[r2SCAN+rVV10] bare Pd(111), N atom (in H3N2; bonded to H and N, and to Pd of the surface) of the adsorbed product of the step N2H4 → NHNH2* + H* (N2H4 dissociates at a bond to H), coverage 0.95 per nm² (remark: the product may have lower forms): r(N-H) = 1.03 Å, N-N bond distance = 1.41 Å, N–Pd bond length to the surface = 2.03 Å, height above the topmost non-hydrogen atom of the adsorbate-free surface = 2.0 Å
[r2SCAN+rVV10] bare RuAl(110), N atom (bonded to 2 H and C, and to Ru of the surface) of intact adsorbed EtNH2, coverage 1.00 per nm²: r(N-H) = 1.02 Å, r(N-C) = 1.48 Å, N–Ru bond length to the surface = 2.23 Å, height above the topmost non-hydrogen atom of the adsorbate-free surface = 2.4 Å
[r2SCAN+rVV10] clean m-HfO₂(001), N atom (bonded to 2 H and N, and to Hf of the surface; donating an H bond to O; one of 2 alike) of intact adsorbed N2H4, coverage 0.95 per nm² (remark: the surface is metastable, as it has a lower form): r(N-H) = 1.02 Å, N-N bond distance = 1.43 Å, N–Hf bond length to the surface = 2.40 Å, r(H···O) as hydrogen-bond donor = 2.10 Å, height above the topmost non-hydrogen atom of the adsorbate-free surface = 1.1 Å
[r2SCAN+rVV10] TiN(111) with a complete O monolayer at the would-be N positions and 1/3 ML of H bound to O, N atom (in C12H35HfN4; bonded to H, 2 C and Hf; donating an H bond to O; one of 3 alike) of reacted Hf(NEtMe)4 (turned into C12H35HfN4 (with H3 from the slab, on O)), coverage 0.62 per nm² (remark: an idealized termination; other products may be lower): r(N-H) = 1.10 Å, shortest N–C bond length = 1.48 Å, longest N-C bond distance = 1.50 Å, r(N-Hf) = 2.20 Å, r(H···O) as hydrogen-bond donor = 1.41 Å, height above the topmost non-hydrogen atom of the adsorbate-free surface = 2.3 Å
[PBEsol] 2H-tungsten disulfide, nitrogen substitutional on sulfur adjacent to an interstitial hydrogen atom, 2H polytype, at the measured lattice, charge 0, C3v symmetry: length of the defect's N-H bond = 1.029 Å
[r2SCAN+rVV10] (OH + H)/Si₀.₅Ge₀.₅(100) (Si–OH and Ge–H on each dimer, alternate sides of the row), N atom (in C8H26N4Sn; bonded to H, 2 C and Sn; donating an H bond to O; N-C 1.46 Å, N-Sn 2.30 Å) of reacted Sn(NMe2)4 (turned into C8H26N4Sn (with H2 from the slab, on Ge)), coverage 0.82 per nm² (remark: one random arrangement of the alloy; other products may be lower): r(N-H) = 1.06 Å, r(H···O) as hydrogen-bond donor = 1.60 Å, height above the topmost non-hydrogen atom of the adsorbate-free surface = 1.9 Å
[r2SCAN+rVV10] AlN(10-10) with 1 ML of NH₂ on Al and 1 ML of H on N (1 ML = one per top-layer atom of that element), surface N atom (bonded to 2 H and Al, and to Al of the adsorbate; donating 2 H bonds to N; 0.1 Å above the adsorbate-free surface's top heavy atom) beside intact adsorbed AlMe3, coverage 1.08 per nm²: r(N-H) = 1.02 Å, r(N-Al) = 1.90 Å, substrate–adsorbate bond distance d(N–Al) = 2.03 Å, H···N length of the shortest donated hydrogen bond = 2.32 Å
[r2SCAN+rVV10] hydroxylated m-ZrO₂(-111) slab with 4.5 bridge-bonded OH per nm² of surface, N atom (bonded to H and 2 C; donating an H bond to O) of intact adsorbed pyrrole, coverage 0.75 per nm²: r(N-H) = 1.02 Å, shortest N–C bond length = 1.36 Å, longest N-C bond distance = 1.37 Å, r(H···O) as hydrogen-bond donor = 1.85 Å, height above the topmost non-hydrogen atom of the adsorbate-free surface = 1.4 Å